Computed values

gaseous RuH2Cl2, name: dichlorodihydridoruthenium by binary-encounter-Bethe (BEB) theory on Hartree-Fock orbitals with an ωB97M-V threshold (remark: not checked against measurements; Hartree-Fock's electronic state may differ from DFT's) -> total electron-impact ionization cross section Q$_{ion}$(100 eV) 11.1 Å², total electron-impact ionization cross section Q$_{ion}$(200 eV) 8.86 Å², total electron-impact ionization cross section Q$_{ion}$(500 eV) 5.22 Å², total electron-impact ionization cross section Q$_{ion}$(1000 eV) 3.17 Å²
gaseous AuCl, name: gold monochloride by binary-encounter-Bethe (BEB) theory on Hartree-Fock orbitals with an ωB97M-V threshold (remark: not checked against measurements; its ionization threshold is unsure; Hartree-Fock's electronic state may differ from DFT's) -> total electron-impact ionization cross section Q$_{ion}$(100 eV) 9.25 Å², total electron-impact ionization cross section Q$_{ion}$(200 eV) 7.43 Å², total electron-impact ionization cross section Q$_{ion}$(500 eV) 4.43 Å², total electron-impact ionization cross section Q$_{ion}$(1000 eV) 2.70 Å²
gaseous CoOCl2, name: dichlorooxocobalt by binary-encounter-Bethe (BEB) theory on Hartree-Fock orbitals with an ωB97M-V threshold (remark: not checked against measurements; Hartree-Fock's electronic state may differ from DFT's) -> total electron-impact ionization cross section Q$_{ion}$(100 eV) 9.30 Å², total electron-impact ionization cross section Q$_{ion}$(200 eV) 7.72 Å², total electron-impact ionization cross section Q$_{ion}$(500 eV) 4.78 Å², total electron-impact ionization cross section Q$_{ion}$(1000 eV) 2.97 Å²
gaseous SF4Cl, name: chlorotetrafluorosulfur by binary-encounter-Bethe (BEB) theory on Hartree-Fock orbitals with an ωB97M-V threshold (remark: not checked against measurements) -> total electron-impact ionization cross section Q$_{ion}$(100 eV) 8.80 Å², total electron-impact ionization cross section Q$_{ion}$(200 eV) 7.88 Å², total electron-impact ionization cross section Q$_{ion}$(500 eV) 5.11 Å², total electron-impact ionization cross section Q$_{ion}$(1000 eV) 3.23 Å²
gaseous ScH3, name: scandium trihydride by binary-encounter-Bethe (BEB) theory on Hartree-Fock orbitals with an ωB97M-V threshold (remark: not checked against measurements; Hartree-Fock's electronic state may differ from DFT's) -> total electron-impact ionization cross section Q$_{ion}$(100 eV) 5.36 Å², total electron-impact ionization cross section Q$_{ion}$(200 eV) 4.01 Å², total electron-impact ionization cross section Q$_{ion}$(500 eV) 2.27 Å², total electron-impact ionization cross section Q$_{ion}$(1000 eV) 1.36 Å²
gaseous AsO2Br, name: bromodioxoarsenic by binary-encounter-Bethe (BEB) theory on Hartree-Fock orbitals with an ωB97M-V threshold (remark: not checked against measurements) -> total electron-impact ionization cross section Q$_{ion}$(100 eV) 8.51 Å², total electron-impact ionization cross section Q$_{ion}$(200 eV) 6.97 Å², total electron-impact ionization cross section Q$_{ion}$(500 eV) 4.19 Å², total electron-impact ionization cross section Q$_{ion}$(1000 eV) 2.56 Å²
gaseous SiHCl2I, name: dichloroiodosilane by binary-encounter-Bethe (BEB) theory on Hartree-Fock orbitals with an ωB97M-V threshold (remark: not checked against measurements) -> total electron-impact ionization cross section Q$_{ion}$(100 eV) 13.2 Å², total electron-impact ionization cross section Q$_{ion}$(200 eV) 9.94 Å², total electron-impact ionization cross section Q$_{ion}$(500 eV) 5.57 Å², total electron-impact ionization cross section Q$_{ion}$(1000 eV) 3.31 Å²
gaseous BCl(OH2), name: aquachloroboron by binary-encounter-Bethe (BEB) theory on Hartree-Fock orbitals with an ωB97M-V threshold (remark: not checked against measurements) -> total electron-impact ionization cross section Q$_{ion}$(100 eV) 6.94 Å², total electron-impact ionization cross section Q$_{ion}$(200 eV) 5.57 Å², total electron-impact ionization cross section Q$_{ion}$(500 eV) 3.30 Å², total electron-impact ionization cross section Q$_{ion}$(1000 eV) 2.01 Å²
gaseous ZrCl3(NCO), name: trichloro(isocyanato)zirconium by binary-encounter-Bethe (BEB) theory on Hartree-Fock orbitals with an ωB97M-V threshold (remark: not checked against measurements; Hartree-Fock's electronic state may differ from DFT's) -> total electron-impact ionization cross section Q$_{ion}$(100 eV) 15.8 Å², total electron-impact ionization cross section Q$_{ion}$(200 eV) 12.7 Å², total electron-impact ionization cross section Q$_{ion}$(500 eV) 7.58 Å², total electron-impact ionization cross section Q$_{ion}$(1000 eV) 4.62 Å²
gaseous CF2=C=CF2, name: tetrafluoroallene by binary-encounter-Bethe (BEB) theory on Hartree-Fock orbitals with an ωB97M-V threshold (remark: not checked against measurements) -> total electron-impact ionization cross section Q$_{ion}$(100 eV) 8.24 Å², total electron-impact ionization cross section Q$_{ion}$(200 eV) 7.49 Å², total electron-impact ionization cross section Q$_{ion}$(500 eV) 4.92 Å², total electron-impact ionization cross section Q$_{ion}$(1000 eV) 3.13 Å²
gaseous Hf(vinyl)Cl3, name: trichloro(vinyl)hafnium by binary-encounter-Bethe (BEB) theory on Hartree-Fock orbitals with an ωB97M-V threshold (remark: not checked against measurements; Hartree-Fock's electronic state may differ from DFT's) -> total electron-impact ionization cross section Q$_{ion}$(100 eV) 16.5 Å², total electron-impact ionization cross section Q$_{ion}$(200 eV) 12.9 Å², total electron-impact ionization cross section Q$_{ion}$(500 eV) 7.51 Å², total electron-impact ionization cross section Q$_{ion}$(1000 eV) 4.53 Å²
gaseous [MgBr2]2, name: magnesium dibromide dimer by binary-encounter-Bethe (BEB) theory on Hartree-Fock orbitals with an ωB97M-V threshold (remark: not checked against measurements) -> total electron-impact ionization cross section Q$_{ion}$(100 eV) 18.5 Å², total electron-impact ionization cross section Q$_{ion}$(200 eV) 13.6 Å², total electron-impact ionization cross section Q$_{ion}$(500 eV) 7.52 Å², total electron-impact ionization cross section Q$_{ion}$(1000 eV) 4.44 Å²